We ran DFT-PBEsol on trigonal ordered Cd0.75Zn0.25S0.5Se0.5 [P3m1] and found that its volume is 25.0 Å³/atom. When In2GaAl2Sb5 [Cm] (-4.5% biaxial strain in the (001) plane) is calculated with rSCAN, the volume is 29.9 Å³/atom. When rhombohedral ordered ZnS0.4Se0.4Te0.2 [R3m] (+0.8% (10-10) biaxial strain) is calculated with PET-MAD-S 1.6 (machine-learned potential), the volume is 22.8 Å³/atom. We ran SevenNet-l3i5 (machine-learned potential) on Fe4O3F5 [Amm2] and found that its volume is 11.8 Å³/atom. When monoclinic HfPtSe4 [P2/m] (+3% (100) biaxial strain) is calculated with rev-vdW-DF2, the volume is 24.4 Å³/atom. When orthorhombic ordered W0.5Mo0.5 [Cmmm] (-2% (100) biaxial strain) is calculated with DFT-PBEsol, the volume is 15.2 Å³/atom. When orthorhombic Sc2GaN3 [Immm] is calculated with PET-OMat-S+D3(BJ) (machine-learned potential), the volume is 10.7 Å³/atom. We ran SevenNet-l3i5 (machine-learned potential) on tetragonal Sr2TiNbO6 [P4/mmm] and found that its volume is 13.0 Å³/atom. We ran DFT (LDA) on monoclinic ordered Ge0.25Si0.75 [C2/m] (2 GPa) and found that its volume is 19.6 Å³/atom. When tetragonal ordered Ta0.5Nb0.5C [P4/mmm] ([110] axis strained uniaxially by +0.75%) is calculated with WC, the volume is 11.1 Å³/atom. When tetragonal GaSn [I-4m2] is calculated with DFT-PBE, the volume is 24.0 Å³/atom. We ran PET-MAD-S 1.6 (machine-learned potential) on Sn2Sb2SeTe4 [Cm] and found that its volume is 33.3 Å³/atom.